[GGA-PBEsol] (101)-oriented alpha-cristobalite SiO2 with 4.9 Q3 Si-OH surface sites per nm², band of the O-H stretch of weakly hydrogen-bonded OH bonded to Si (one mode per cell) at the reacting site before the step O-SiH2I* + H2O → O-SiH2(OH)* + HI (earlier: SiH2I2 binds at O-H and loses I as HI), simulation cell of 1.6 nm² (remark: not checked against measurements; rough, from few k-points): infrared intensity (per cell, summed over both in-plane directions) = 670 km/mol